Computed values

1. Ca2PdAu, thin (010)-oriented layer, thickness ≈ 9 Å, indices referred to the ordered cell, Pt substituted for the outermost Au: r2SCAN meta-GGA workfunction 3.04 eV
2. tetragonal CuIn3As2Se2 (P-4m2, #115), neutral Cu on the As site, vs. pure elements, 32 atoms/cell: HSE06 hybrid DFT (remark: doubtful: it includes the strain energy of another functional's geometry) formation energy E_f 3.12 eV